First-principles data

Task: estimate the RPBE result for a neutral vacancy on the Ge sublattice in tetragonal GeO2 (24-atom cell, O-rich) (remark: doubtful: it includes the strain energy of another functional's geometry).
Answer: formation energy 6.1 eV

Q: What does SevenNet-0 (machine-learned potential) give for a neutral vacancy on the Sr sublattice in Sr2TiNbO6 [No. 225] (30-atom cell, from the pure elements)?
A: The formation energy is 2.9 eV.

Q: What does MS2 give for a neutral native C interstitial in HfSiC2 [No. 160] (under +2.25% of biaxial strain in the (0001) plane (on the ordered crystal's own axes), 28-atom cell, from the pure elements) (remark: doubtful: it includes the strain energy of another functional's geometry)?
A: The formation energy is 1.4 eV.

Task: estimate the DFT (PBE) result for a neutral vacancy on the W sublattice in ordered Mo0.5W0.5S2 [No. 187] (24-atom cell, from the pure elements) (remark: doubtful: it includes the strain energy of another functional's geometry).
Answer: formation energy 6.2 eV

Q: What does SevenNet-l3i5 (machine-learned potential) give for a neutral W-on-Se antisite (next to 3 Mo) in WMoSe2Te2 [P3m1] (24-atom cell, from the pure elements) (remark: doubtful: it includes the strain energy of another functional's geometry)?
A: The formation energy is 5.7 eV.

Q: What does r2SCAN+D3(BJ) give for a neutral vacancy on the Ru sublattice in LiRuIn2 [No. 225] (32-atom cell, from the pure elements)?
A: The formation energy is -0.1 eV.

Task: estimate the DFT-LDA result for a neutral native In interstitial in ordered In0.5Al0.5N [No. 31] (32-atom cell, from the pure elements).
Answer: formation energy 7.7 eV

Q: What does optB88-vdW give for a neutral vacancy on the W sublattice (next to 6 Ge and 4 Si) in ordered WGe0.75Si1.25 [No. 38] (24-atom cell, from the pure elements) (remark: doubtful: it includes the strain energy of another functional's geometry)?
A: The formation energy is 1.8 eV.